First-principles data

We ran ωB97X-D3(BJ) on gaseous Ir(CO)(CNMe) (name: carbonyl(methyl isocyanide)iridium) and found that its shortest Ir–C bond length (central atom to ligand) is 1.884 angstrom, its longest Ir–C distance from the central atom to a ligand is 1.988 angstrom and its C–Ir–C angle is 180 °. When gaseous IrCp(C4H6)⁺ (doublet, cation of: (butadiene)(cyclopentadienyl)iridium) is calculated with ωB97X-D3(BJ), the shortest Ir–C bond length (central atom to ligand) is 2.150 angstrom, the longest Ir–C distance from the central atom to a ligand is 2.225 angstrom and the C4H6-Ir-Cp angle is 163 degrees.